Compound & Space group & Functional & Remark & Highest-frequency Γ mode without LO–TO splitting [cm-1] \\
\hline
HfTi$_2$Mo$_2$N$_5$ & R3m & SevenNet-l3i5 (machine-learned potential) & without LO-TO splitting & 573 \\
KBaBi & P$\bar{6}$2m & N12 & without LO-TO splitting & 140 \\
CoRhNi$_4$Zn$_2$C$_2$ & I4/mmm & PBEsol & without LO-TO splitting & 824 \\
C$_8$H$_9$NSe & P$\bar{1}$ & rVV10 & without LO-TO splitting & 3101 \\